In<sub>3</sub>Ga<sub>4</sub>P<sub>5</sub>As<sub>2</sub> (Cm, #8), neutral P antisite on the In site (PIn) (site 3 of 3), 42-atom supercell, referenced to the pure elements | r2SCAN | E<sub>form</sub> 2.02 eV
Pb<sub>6</sub>S<sub>5</sub> (C2/m, #12) | LDA | density of states within about 0.4 eV of the Fermi energy 0.213 states/eV per atom
Zn<sub>6</sub>S<sub>5</sub>Se (C222, #21), substitutional Ag impurity at the Zn site (AgZn) (next to 4 S), substituted fraction x = 1/12 | r2SCAN | a-axis lattice constant 5.424 Å | b-axis length 16.52 Å | lattice constant c 5.439 Å | average distance from the impurity site to the 4 nearest atoms 2.479 Å | volumetric strain based on volume per atom 1.215 %
Cr3Si-type Ti<sub>3</sub>Pt, substitutional Mo impurity at the Pt site (MoPt), substituted fraction x = 1/8 | LDA (remark: doubtful: it includes the strain energy of another functional's geometry) | energy of substitution 2.92 eV
Heusler TaCo<sub>2</sub>Al, substitutional Zr impurity at the Ta site (ZrTa), substituted fraction x = 1/8 | PBEsol | density of states within about 0.4 eV of the Fermi energy 0.538 states/eV per atom | spin polarisation of the electronic states near the Fermi level 6.44 % | net spin magnetization integrated over the cell 14.7 Bohr magnetons | maximum site-projected spin moment 0.957 Bohr magnetons
Sc<sub>4</sub>GeTe<sub>3</sub> (Cmmm, #65), substitutional Br impurity at the Te site (BrTe) (site 2 of 2), substituted fraction x = 1/12 | PBEsol | energy of substitution 0.30 eV
AgAl6 (R-3m), Cd substituting for Ag, 1 in 4 | PBEsol | density of states within about 0.4 eV of the Fermi energy 0.352 states/eV per atom
CrMn<sub>2</sub>Ni (P4/mmm, #123) | PBEsol (remark: doubtful) | average volume per atom 11.3 Å³ per atom
Ca<sub>2</sub>MnO<sub>4</sub>(010) surface (Pbam, #55), slab thickness = 9.2 Å | r2SCAN+rVV10 | ionization potential 4.52 eV
CuSn2S4 (Fd-3m) | vdW-DF2 | density of states within about 0.4 eV of the Fermi energy 0.404 states/eV per atom
BaSn<sub>3</sub>, thin (0001)-oriented layer, with a thickness of about 8 Å | PBEsol | density of states within about 0.2 eV of the Fermi energy 0.650 states/eV per atom
Ti<sub>6</sub>C<sub>2</sub>NO<sub>3</sub> (C2/m, #12), neutral C vacancy (VC), 36-atom simulation cell | SG4 | density of states within about 0.4 eV of the Fermi energy 0.484 states/eV per atom
Pt<sub>3</sub>Se<sub>4</sub>Te<sub>2</sub>, substitutional vanadium impurity at the Pt site (next to 3 Se and 3 Te) in a sheet, substituted fraction x = 1/9 | TM | net spin magnetization integrated over the cell 1 Bohr magnetons | maximum site-projected spin moment 1.240 Bohr magnetons
NiAs-type MgTe (P63/mmc), Cr substituting for Mg, 1 in 24 | PBEsol+DMFT | largest lasting magnetic moment of any d shell in the paramagnetic regime 4.122 Bohr magnetons | largest instantaneous d-shell moment m<sub>inst</sub> 4.208 Bohr magnetons
MnIr<sub>7</sub> (I4/mmm, #139) | PBEsol | density of states within about 0.4 eV of the Fermi energy 0.949 states/eV per atom | maximum site-projected spin moment 2.754 Bohr magnetons
CdGa<sub>2</sub>HfO<sub>6</sub> (P-3m1, #164) | PBEsol | G<sub>Hill</sub> 56.82 GPa | E<sub>Hill</sub> 154.0 GPa | elastic stiffness constant C<sub>11</sub> 233.2 GPa | elastic stiffness constant C<sub>12</sub> 124.6 GPa | elastic stiffness constant C<sub>13</sub> 154.7 GPa